Relaxed structures from a DFT study of Ti on Hf's site near the interface of monoclinic HfO2(001) on amorphous SiO2

They can include metastable forms and reference structures, such as a clean host or a free molecule. Learned potentials proposed many of the starting structures, and made any amorphous part.

A periodic cell (Hf49O178Si39Ti, charge -4), relaxed in r2SCAN:
267
Lattice="11.4649 0 0 0.1224 11.5557 0 0 0 26.6217" pbc="T T T"
O 0.506 4.075 0.046
O 10.491 1.826 0.099
O 2.878 8.678 0.092
O 7.899 8.824 0.098
O 3.457 11.34 0.088
O 1.126 6.744 0.155
O 6.173 4.21 0.292
O 2.748 2.316 0.49
O 9.621 5.304 0.506
O 0.568 9.312 0.532
O 7.448 0.226 0.657
O 5.296 7.068 0.836
Hf 5.651 11.421 0.761
Ti 3.43 6.78 0.955
Hf 9.963 9.02 0.994
Hf 0.774 2.248 1.253
Hf 7.766 4.497 1.265
Hf 9.116 0.792 1.432
Hf 4.733 3.269 1.43
Hf 0.161 5.608 1.574
Hf 2.418 10.094 1.565
Hf 6.745 7.94 1.659
O 1.185 0.328 1.767
O 8.293 2.68 1.801
O 3.616 4.916 1.778
O 5.824 9.725 1.874
O 10.597 7.353 1.967
O 5.488 1.454 2.371
O 10.133 10.69 2.39
O 0.911 3.794 2.545
O 7.744 6.166 2.467
O 3.268 8.388 2.596
O 10.785 1.771 2.736
O 8.603 8.683 2.721
O 6.288 4.032 2.822
O 1.648 6.303 2.823
O 3.871 11.003 2.763
O 3.563 2.865 3.248
O 10.346 5.14 3.245
O 8.171 0.578 3.322
O 1.254 9.772 3.291
O 5.92 7.606 3.536
Hf 0.211 0.022 3.658
Hf 7.141 2.307 3.705
Hf 2.644 4.655 3.672
Hf 9.488 6.988 3.71
Hf 4.829 9.355 3.748
Hf 3.981 1.063 4.048
Hf 1.795 7.948 4.13
Hf 8.664 10.294 4.112
Hf 10.874 3.376 4.168
Hf 6.325 5.702 4.188
O 1.94 0.812 4.401
O 6.65 10.083 4.445
O 8.858 3.076 4.489
O 4.334 5.421 4.481
O 11.216 7.62 4.528
O 5.887 1.316 5.056
O 1.338 3.642 5.106
O 8.234 5.944 5.12
O 10.554 10.567 5.05
O 3.685 8.246 5.185
O 11.149 1.481 5.342
O 6.604 3.785 5.376
O 2.076 6.096 5.413
O 8.94 8.409 5.372
O 4.375 10.735 5.354
O 3.609 2.02 5.93
O 1.376 8.962 5.939
O 10.512 4.366 5.988
O 8.291 11.262 5.976
O 5.971 6.571 6.077
Hf 1.596 1.756 6.285
Hf 10.855 8.646 6.33
Hf 6.28 10.979 6.312
Hf 8.482 4.036 6.365
Hf 3.934 6.371 6.384
Hf 9.898 0.452 6.737
Hf 5.341 2.756 6.735
Hf 3.119 9.663 6.748
Hf 0.789 5.084 6.778
Hf 7.712 7.354 6.793
O 2.131 11.446 7.035
O 8.944 2.222 7.113
O 4.344 4.526 7.113
O 6.701 9.125 7.083
O 11.304 6.868 7.198
O 6.211 1.047 7.681
O 1.668 3.368 7.714
O 10.891 10.284 7.659
O 8.604 5.652 7.774
O 4.015 7.963 7.784
O 4.782 10.521 7.942
O 0.12 1.307 7.955
O 7.004 3.636 7.975
O 2.452 5.942 8.037
O 9.357 8.208 8.034
O 2.019 9.31 8.521
O 8.896 0.124 8.601
O 4.288 2.455 8.555
O 11.235 4.775 8.645
O 6.686 7.075 8.673
Hf 5.674 8.815 8.943
Hf 1.087 11.122 8.875
Hf 7.897 1.879 9.028
Hf 3.328 4.222 8.968
Hf 10.235 6.523 9.07
Hf 4.728 0.615 9.294
Hf 0.191 2.928 9.369
Hf 7.13 5.222 9.411
Hf 9.404 9.836 9.366
Hf 2.505 7.56 9.452
O 2.711 0.237 9.67
O 9.664 2.674 9.69
O 7.414 9.543 9.713
O 5.056 4.999 9.795
O 0.531 7.15 9.912
O 11.292 10.117 10.229
O 6.574 0.719 10.254
O 2.082 3.155 10.315
O 8.968 5.469 10.441
O 4.419 7.735 10.405
O 7.161 3.486 10.501
O 5.146 10.199 10.53
O 0.451 1.001 10.554
O 2.783 5.603 10.647
O 9.708 7.948 10.739
O 4.359 1.579 11.089
O 2.118 8.839 11.127
O 9.005 10.89 11.183
O 11.286 3.804 11.28
Hf 2.366 1.191 11.504
Hf 9.129 3.48 11.522
O 6.691 6.135 11.518
Hf 4.715 5.889 11.603
Hf 7.085 10.419 11.616
Hf 0.129 8.257 11.71
Hf 6.295 2.153 11.774
Hf 3.868 9.444 11.902
Hf 10.77 11.533 11.85
Hf 1.559 4.534 12.027
Hf 8.445 6.95 12.29
O 7.55 8.698 12.353
O 3.053 11.128 12.378
O 5.058 3.848 12.458
O 1.45 6.9 12.609
O 11.064 9.841 12.758
O 9.72 1.601 12.911
O 2.584 2.847 12.856
O 7.276 0.544 12.982
O 4.011 7.717 13.041
O 9.322 4.883 13.053
O 5.483 10.437 13.122
O 0.733 0.642 13.17
O 7.594 3.022 13.18
O 10.477 7.031 13.168
O 3.286 5.38 13.271
Si 4.075 3.046 13.479
O 4.837 1.548 13.625
Si 2.723 6.867 13.587
Si 8.289 1.643 13.673
O 0.484 4.753 13.67
Si 10.559 5.514 13.879
Si 5.077 0.011 14.237
O 8.055 6.875 14.333
O 1.635 9.793 14.294
Si 0.852 11.255 14.457
O 3.963 3.499 15
O 2.321 7.36 15.1
O 3.963 11.002 15.101
O 10.821 11.006 15.102
O 8.243 1.614 15.325
O 6.135 0.203 15.451
O 10.377 5.329 15.51
Si 1.627 8.754 15.543
O 8.969 9.084 15.508
O 1.54 0.376 15.729
Si 8.223 7.633 15.706
O 11.539 8.608 15.964
Si 10.355 9.732 15.985
Si 6.915 1.355 16.241
Si 2.919 11.079 16.3
Si 4.627 3.551 16.439
O 6.779 7.86 16.401
O 6.025 2.716 16.468
O 2.454 9.558 16.707
O 4.776 5.129 16.774
Si 10.234 5.824 17.023
O 9.025 6.889 16.955
O 3.523 2.936 17.451
O 0.139 6.529 17.545
O 10.184 10.238 17.506
O 3.41 0.275 17.593
O 4.574 7.688 17.636
O 7.216 0.771 17.733
Si 6.085 8.301 17.764
Si 4.192 6.128 17.903
O 6.306 9.889 17.892
O 2.61 5.979 18.111
O 9.989 4.674 18.201
Si 3.076 1.676 18.335
O 1.497 1.721 18.667
Si 1.184 6.355 18.747
Si 7.024 11.074 18.726
Si 10.049 10.559 19.06
O 6.636 7.678 19.177
O 4.945 5.651 19.254
O 10.736 0.363 19.385
O 8.457 10.671 19.401
O 1.312 7.71 19.606
O 3.97 1.751 19.668
Si 10.682 4.377 19.663
O 0.633 5.171 19.708
Si 0.371 1.463 19.805
O 10.747 9.387 19.944
O 5.938 11.39 19.883
O 10.992 2.824 19.959
Si 6.108 6.425 20.054
O 7.352 5.444 20.309
O 1.826 10.124 20.432
Si 0.735 8.911 20.497
Si 4.809 0.816 20.674
O 9.766 4.858 20.912
O 1.161 0.999 21.163
O 3.662 0.018 21.535
O 5.823 1.756 21.491
O 5.428 6.831 21.476
Si 8.302 5.037 21.554
Si 2.183 11.244 21.57
O 5.181 4.218 21.987
O 0.584 8.469 22.047
O 7.718 3.625 22.156
Si 6.212 3.032 22.392
Si 5.002 5.722 22.591
O 8.275 6.246 22.649
O 1.704 10.618 22.996
O 3.527 5.885 23.152
Si 0.739 9.337 23.418
O 6.017 5.836 23.835
O 6.042 2.481 23.901
O 10.749 9.825 23.885
Si 7.389 6.648 23.985
O 7.067 8.2 24.239
O 10.12 0.699 24.319
O 11.245 2.972 24.409
O 1.701 4.687 24.365
O 8.267 10.406 24.481
O 3.529 1.452 24.594
Si 3.201 5.211 24.622
O 1.332 8.44 24.604
O 10.694 5.492 24.736
Si 9.794 10.76 24.795
Si 4.8 2.453 24.936
O 4.149 3.919 24.89
Si 0.321 4.355 25.073
Si 11.095 1.597 25.214
O 8.155 6.043 25.262
Si 7.238 9.442 25.317
O 1.126 1.016 25.61
O 5.925 10.257 25.709
O 3.439 6.233 25.775
Si 9.689 6.23 25.774
Si 2.746 1.097 25.985
O 10.11 7.75 25.963
Si 1.396 8.236 26.222
O 5.221 1.875 26.389
O 9.975 10.749 26.396

A periodic cell (Hf49O178Si39Ti, charge -3, net moment 1 μB), relaxed in r2SCAN:
267
Lattice="11.4649 0 0 0.1224 11.5557 0 0 0 26.6217" pbc="T T T"
O 10.491 1.828 0.102
O 0.52 4.075 0.051
O 2.893 8.659 0.101
O 7.92 8.847 0.11
O 3.458 11.334 0.086
O 1.118 6.724 0.162
O 6.179 4.173 0.289
O 2.76 2.316 0.503
O 9.633 5.303 0.514
O 0.582 9.302 0.523
O 7.445 0.256 0.634
Hf 5.658 11.416 0.74
O 5.413 7.035 0.753
Ti 3.515 6.762 0.889
Hf 9.981 9.019 0.992
Hf 0.775 2.235 1.242
Hf 7.766 4.503 1.258
Hf 9.111 0.797 1.422
Hf 4.733 3.255 1.415
Hf 0.151 5.6 1.589
Hf 2.416 10.076 1.563
Hf 6.77 7.95 1.655
O 1.192 0.324 1.77
O 8.315 2.695 1.81
O 3.65 4.937 1.785
O 5.85 9.735 1.884
O 10.612 7.353 1.981
O 5.485 1.465 2.368
O 10.127 10.702 2.388
O 0.918 3.776 2.541
O 7.751 6.173 2.467
O 3.27 8.383 2.604
O 10.808 1.758 2.745
O 8.619 8.684 2.726
O 6.3 4.031 2.821
O 1.636 6.283 2.838
O 3.876 10.996 2.755
O 3.548 2.866 3.232
O 10.325 5.127 3.228
O 8.149 0.574 3.302
O 1.233 9.755 3.272
O 5.899 7.598 3.512
Hf 0.211 0.016 3.665
Hf 7.144 2.31 3.706
Hf 2.643 4.655 3.678
Hf 9.487 6.989 3.717
Hf 4.831 9.356 3.746
Hf 3.976 1.068 4.04
Hf 1.786 7.948 4.132
Hf 8.661 10.302 4.113
Hf 10.868 3.375 4.169
Hf 6.322 5.706 4.186
O 1.937 0.802 4.4
O 8.86 3.056 4.5
O 4.33 5.406 4.487
O 11.221 7.592 4.545
O 6.65 10.061 4.452
O 5.874 1.326 5.041
O 10.546 10.574 5.044
O 1.321 3.66 5.094
O 8.226 5.948 5.116
O 3.662 8.262 5.176
O 11.154 1.487 5.344
O 4.365 10.743 5.34
O 6.604 3.789 5.373
O 2.072 6.109 5.411
O 8.947 8.41 5.373
O 3.601 2.044 5.908
O 1.365 8.993 5.916
O 10.503 4.388 5.973
O 8.28 11.285 5.96
O 5.961 6.594 6.06
Hf 1.595 1.755 6.293
Hf 10.851 8.644 6.342
Hf 6.271 10.976 6.313
Hf 8.476 4.038 6.374
Hf 3.929 6.369 6.389
Hf 9.887 0.458 6.744
Hf 5.335 2.76 6.74
Hf 0.779 5.09 6.786
Hf 7.703 7.359 6.8
Hf 3.111 9.666 6.756
O 2.138 11.458 7.038
O 8.951 2.235 7.121
O 4.351 4.535 7.116
O 6.709 9.137 7.087
O 11.316 6.881 7.213
O 6.197 1.047 7.67
O 1.654 3.37 7.701
O 10.881 10.287 7.651
O 8.592 5.655 7.767
O 4.005 7.965 7.773
O 4.774 10.519 7.934
O 0.114 1.305 7.952
O 6.994 3.636 7.97
O 2.447 5.939 8.035
O 9.351 8.206 8.033
O 4.268 2.453 8.539
O 2.003 9.307 8.51
O 8.878 0.12 8.589
O 11.218 4.772 8.634
O 6.669 7.072 8.66
Hf 5.665 8.817 8.949
Hf 1.078 11.126 8.883
Hf 7.888 1.881 9.037
Hf 3.323 4.226 8.977
Hf 10.227 6.526 9.083
Hf 4.715 0.617 9.296
Hf 0.18 2.929 9.375
Hf 7.121 5.224 9.422
Hf 9.393 9.837 9.373
Hf 2.495 7.561 9.461
O 2.701 0.234 9.669
O 9.656 2.664 9.697
O 7.405 9.536 9.716
O 5.048 4.994 9.799
O 0.526 7.138 9.92
O 11.283 10.122 10.222
O 6.561 0.721 10.25
O 2.072 3.162 10.307
O 8.965 5.466 10.436
O 4.414 7.739 10.396
O 7.152 3.483 10.498
O 5.137 10.202 10.527
O 0.444 1.003 10.553
O 2.782 5.609 10.65
O 9.702 7.949 10.735
O 4.346 1.591 11.078
O 2.111 8.836 11.124
O 8.997 10.896 11.176
O 11.278 3.808 11.276
Hf 2.355 1.194 11.509
Hf 9.121 3.48 11.528
O 6.686 6.136 11.51
Hf 4.708 5.887 11.616
Hf 7.078 10.422 11.622
Hf 0.121 8.249 11.72
Hf 6.28 2.152 11.777
Hf 3.864 9.444 11.904
Hf 10.764 11.533 11.856
Hf 1.55 4.541 12.035
Hf 8.436 6.953 12.305
O 7.544 8.701 12.354
O 3.046 11.129 12.367
O 5.051 3.853 12.462
O 1.449 6.894 12.614
O 11.05 9.835 12.752
O 9.709 1.605 12.901
O 2.578 2.852 12.851
O 7.27 0.547 12.977
O 4.012 7.703 13.026
O 9.313 4.884 13.053
O 5.475 10.442 13.118
O 0.73 0.642 13.168
O 7.588 3.021 13.171
O 10.472 7.026 13.164
O 3.28 5.375 13.279
Si 4.066 3.051 13.486
O 4.834 1.552 13.609
Si 2.722 6.865 13.594
Si 8.282 1.643 13.675
O 0.472 4.749 13.669
Si 10.548 5.511 13.886
Si 5.074 0.017 14.237
O 8.059 6.879 14.335
O 1.631 9.802 14.293
Si 0.853 11.266 14.467
O 3.945 3.48 15.011
O 2.328 7.373 15.1
O 3.954 11.016 15.092
O 10.82 11.011 15.098
O 8.239 1.617 15.322
O 6.133 0.21 15.446
O 10.367 5.324 15.513
Si 1.631 8.767 15.547
O 8.976 9.086 15.503
O 1.54 0.388 15.734
Si 8.23 7.638 15.711
O 11.544 8.617 15.97
Si 10.358 9.738 15.989
Si 6.912 1.36 16.244
Si 2.923 11.094 16.305
Si 4.625 3.556 16.445
O 6.783 7.863 16.398
O 6.024 2.722 16.462
O 2.461 9.572 16.707
O 4.773 5.138 16.756
Si 10.239 5.824 17.029
O 9.034 6.895 16.957
O 3.535 2.952 17.476
O 0.153 6.519 17.536
O 10.183 10.247 17.507
O 3.423 0.291 17.59
O 4.583 7.69 17.642
O 7.213 0.774 17.733
Si 6.095 8.302 17.765
Si 4.202 6.129 17.901
O 6.315 9.89 17.892
O 2.623 5.981 18.12
O 9.99 4.679 18.211
Si 3.086 1.684 18.348
O 1.508 1.719 18.679
Si 1.192 6.352 18.747
Si 7.028 11.076 18.729
Si 10.052 10.563 19.064
O 4.971 5.641 19.24
O 6.656 7.674 19.171
O 10.745 0.362 19.392
O 8.461 10.679 19.405
O 1.31 7.709 19.605
O 3.976 1.748 19.684
Si 10.691 4.376 19.669
O 0.641 5.17 19.71
Si 0.378 1.462 19.814
O 10.746 9.387 19.946
O 5.94 11.384 19.885
O 10.999 2.823 19.964
Si 6.129 6.419 20.044
O 7.37 5.44 20.317
O 1.826 10.118 20.442
Si 0.733 8.908 20.498
Si 4.814 0.804 20.684
O 9.783 4.855 20.927
O 1.165 0.995 21.175
O 3.666 0.009 21.547
O 5.829 1.734 21.514
O 5.442 6.825 21.465
Si 8.316 5.026 21.561
Si 2.186 11.239 21.576
O 5.202 4.208 21.981
O 0.582 8.464 22.051
O 7.733 3.61 22.161
Si 6.228 3.02 22.39
Si 5.013 5.714 22.571
O 8.28 6.224 22.672
O 1.707 10.612 23.008
O 3.527 5.854 23.116
Si 0.748 9.326 23.42
O 6.002 5.841 23.839
O 6.045 2.494 23.912
O 10.761 9.809 23.91
Si 7.386 6.632 23.995
O 10.133 0.692 24.321
O 7.087 8.189 24.254
O 11.238 2.977 24.416
O 1.699 4.683 24.36
O 8.274 10.409 24.488
O 3.523 1.461 24.592
Si 3.2 5.207 24.589
O 1.342 8.422 24.607
O 10.696 5.494 24.745
Si 9.804 10.755 24.799
Si 4.798 2.457 24.931
O 4.142 3.925 24.924
Si 0.323 4.357 25.074
Si 11.095 1.6 25.212
O 8.146 6.028 25.285
Si 7.254 9.436 25.317
O 1.128 1.042 25.64
O 3.425 6.269 25.717
O 5.934 10.244 25.716
Si 9.684 6.225 25.776
Si 2.756 1.101 25.988
O 10.105 7.744 25.977
Si 1.408 8.213 26.22
O 5.208 1.859 26.386
O 9.979 10.754 26.406

A periodic cell (Hf49O178Si39Ti, charge -2, net moment 2 μB), relaxed in r2SCAN:
267
Lattice="11.4649 0 0 0.1224 11.5557 0 0 0 26.6217" pbc="T T T"
O 0.507 4.043 0.042
O 10.472 1.82 0.094
O 0.999 6.68 0.101
O 7.93 8.885 0.134
O 3.427 11.291 0.068
O 2.903 8.554 0.154
O 6.166 4.134 0.281
O 2.76 2.28 0.507
O 9.632 5.299 0.528
O 0.613 9.267 0.49
O 7.439 0.253 0.632
O 5.618 6.941 0.663
Hf 5.655 11.424 0.712
Ti 3.806 6.85 0.883
Hf 10.017 9.01 0.967
Hf 0.766 2.225 1.222
Hf 7.748 4.506 1.243
Hf 9.11 0.792 1.411
Hf 4.7 3.249 1.385
Hf 0.146 5.586 1.57
Hf 2.401 10.054 1.558
Hf 6.842 8.001 1.698
O 1.178 0.301 1.764
O 8.306 2.699 1.806
O 3.644 4.95 1.762
O 5.827 9.719 1.873
O 10.607 7.349 1.988
O 5.473 1.463 2.361
O 10.12 10.694 2.39
O 0.917 3.761 2.532
O 7.756 6.172 2.485
O 3.277 8.383 2.625
O 10.804 1.75 2.739
O 8.62 8.675 2.73
O 6.29 4.04 2.815
O 3.861 10.99 2.755
O 1.581 6.276 2.867
O 3.537 2.867 3.217
O 10.316 5.115 3.234
O 8.14 0.57 3.293
O 1.222 9.738 3.266
O 5.868 7.584 3.481
Hf 0.214 0.008 3.649
Hf 2.648 4.67 3.64
Hf 7.141 2.312 3.683
Hf 9.501 6.968 3.714
Hf 4.814 9.358 3.744
Hf 3.975 1.072 4.016
Hf 1.784 7.932 4.13
Hf 8.667 10.307 4.104
Hf 10.871 3.369 4.152
Hf 6.32 5.701 4.176
O 1.936 0.801 4.396
O 6.653 10.041 4.447
O 8.856 3.047 4.502
O 4.33 5.401 4.492
O 11.22 7.584 4.561
O 5.869 1.325 5.029
O 10.547 10.568 5.046
O 1.317 3.662 5.091
O 8.224 5.939 5.126
O 3.663 8.26 5.187
O 11.153 1.482 5.34
O 4.365 10.742 5.339
O 6.6 3.79 5.374
O 2.075 6.11 5.424
O 8.946 8.403 5.379
O 3.599 2.052 5.899
O 1.365 8.993 5.919
O 8.28 11.298 5.94
O 10.501 4.386 5.968
O 5.963 6.608 6.054
Hf 1.595 1.758 6.277
Hf 8.48 4.052 6.349
Hf 10.854 8.634 6.341
Hf 6.275 10.972 6.292
Hf 3.932 6.37 6.384
Hf 9.9 0.44 6.718
Hf 5.324 2.759 6.717
Hf 3.108 9.666 6.749
Hf 0.783 5.079 6.774
Hf 7.705 7.358 6.794
O 2.138 11.462 7.037
O 8.954 2.234 7.123
O 4.365 4.539 7.131
O 6.714 9.138 7.094
O 11.316 6.87 7.223
O 10.883 10.29 7.649
O 6.21 1.054 7.655
O 1.659 3.367 7.704
O 8.586 5.657 7.773
O 4.006 7.967 7.781
O 4.781 10.528 7.931
O 0.105 1.306 7.95
O 7.011 3.636 7.976
O 2.449 5.932 8.042
O 9.355 8.204 8.039
O 8.849 0.105 8.549
O 4.279 2.444 8.539
O 2.006 9.31 8.512
O 11.185 4.739 8.628
O 6.67 7.061 8.675
Hf 7.9 1.885 8.947
Hf 5.671 8.819 8.943
Hf 1.086 11.129 8.875
Hf 3.328 4.223 8.973
Hf 10.232 6.521 9.076
Hf 4.716 0.613 9.286
Hf 0.175 2.917 9.371
Hf 7.121 5.219 9.426
Hf 9.393 9.842 9.361
Hf 2.499 7.562 9.455
O 2.71 0.248 9.666
O 7.405 9.541 9.723
O 9.646 2.546 9.783
O 5.075 4.954 9.826
O 0.531 7.125 9.919
O 6.59 0.791 10.243
O 11.276 10.129 10.214
O 2.053 3.169 10.303
O 8.967 5.433 10.428
O 4.425 7.743 10.399
O 7.235 3.407 10.504
O 5.144 10.223 10.52
O 0.458 1 10.552
O 2.807 5.606 10.644
O 9.7 7.938 10.737
O 4.344 1.599 11.077
O 2.114 8.841 11.12
O 8.988 10.943 11.154
O 11.266 3.836 11.27
Hf 2.344 1.203 11.515
O 6.703 6.13 11.521
Hf 9.16 3.539 11.571
Hf 4.712 5.904 11.62
Hf 7.076 10.441 11.612
Hf 0.122 8.25 11.714
Hf 6.217 2.173 11.792
Hf 10.766 11.533 11.846
Hf 3.864 9.455 11.9
Hf 1.55 4.564 12.03
Hf 8.433 6.987 12.335
O 7.547 8.732 12.364
O 3.038 11.136 12.361
O 5.036 3.853 12.471
O 1.458 6.882 12.589
O 11.028 9.834 12.733
O 2.563 2.87 12.847
O 7.245 0.601 12.938
O 9.678 1.628 12.861
O 4.009 7.715 13.022
O 7.591 3.05 13.139
O 9.336 4.907 13.076
O 5.47 10.47 13.104
O 0.716 0.652 13.163
O 10.485 7.046 13.171
O 3.29 5.385 13.276
Si 4.037 3.078 13.51
O 4.809 1.573 13.611
Si 2.72 6.874 13.591
Si 8.267 1.671 13.672
O 0.481 4.763 13.669
Si 10.572 5.543 13.914
Si 5.053 0.03 14.238
O 8.074 6.91 14.348
O 1.613 9.812 14.281
Si 0.842 11.279 14.469
O 3.923 3.503 15.028
O 2.306 7.383 15.084
O 3.939 11.021 15.086
O 10.803 11.023 15.08
O 8.224 1.636 15.309
O 6.131 0.223 15.424
O 10.39 5.354 15.53
Si 1.612 8.777 15.54
O 8.954 9.116 15.536
O 1.531 0.397 15.731
Si 8.229 7.657 15.74
O 11.524 8.628 15.953
Si 10.349 9.762 15.999
Si 6.9 1.366 16.244
Si 2.912 11.1 16.308
O 6.775 7.845 16.415
O 6.011 2.726 16.452
Si 4.614 3.566 16.465
O 2.446 9.578 16.697
O 4.776 5.143 16.773
O 9.044 6.912 16.97
Si 10.253 5.847 17.055
O 3.525 2.952 17.484
O 10.219 10.289 17.511
O 3.421 0.295 17.585
O 0.164 6.548 17.553
O 7.209 0.773 17.722
O 4.575 7.696 17.653
Si 6.088 8.303 17.782
Si 4.203 6.134 17.922
O 6.321 9.891 17.88
O 2.624 5.977 18.129
O 10.003 4.698 18.225
Si 3.083 1.682 18.36
O 1.507 1.709 18.692
Si 7.032 11.073 18.726
Si 1.202 6.37 18.766
Si 10.064 10.576 19.075
O 6.644 7.687 19.194
O 4.974 5.647 19.256
O 10.74 0.377 19.43
O 8.467 10.679 19.392
O 1.34 7.732 19.608
O 3.987 1.744 19.683
Si 10.698 4.393 19.69
O 0.641 5.198 19.732
Si 0.383 1.474 19.839
O 10.758 9.39 19.941
O 5.944 11.378 19.881
O 11.015 2.842 19.976
Si 6.125 6.428 20.07
O 7.371 5.455 20.338
O 1.83 10.143 20.448
Si 0.748 8.924 20.501
Si 4.825 0.802 20.686
O 9.782 4.864 20.943
O 1.177 1.013 21.197
O 5.848 1.733 21.503
O 5.433 6.823 21.49
O 3.679 0.016 21.556
Si 8.316 5.028 21.58
Si 2.197 11.254 21.59
O 5.202 4.203 21.985
O 0.597 8.474 22.052
O 7.735 3.609 22.173
Si 6.23 3.016 22.39
Si 5.001 5.702 22.588
O 8.277 6.214 22.703
O 1.723 10.618 23.02
O 3.517 5.828 23.135
Si 0.776 9.323 23.426
O 6.029 2.479 23.907
O 5.989 5.826 23.86
O 10.791 9.79 23.937
Si 7.375 6.606 24.023
O 10.127 0.677 24.309
O 1.685 4.653 24.349
O 7.09 8.166 24.29
O 11.209 2.97 24.404
O 8.287 10.39 24.488
O 3.507 1.434 24.584
Si 3.18 5.191 24.613
O 1.394 8.414 24.599
O 10.675 5.48 24.743
Si 9.817 10.741 24.797
Si 4.779 2.436 24.918
O 4.122 3.899 24.955
Si 0.308 4.345 25.064
Si 11.076 1.597 25.2
O 8.127 5.991 25.316
Si 7.264 9.429 25.32
O 1.109 1.046 25.648
O 3.37 6.249 25.74
O 5.936 10.233 25.712
Si 9.674 6.21 25.78
Si 2.74 1.073 25.978
O 10.056 7.743 25.967
Si 1.43 8.138 26.2
O 5.191 1.823 26.373
O 9.993 10.755 26.408
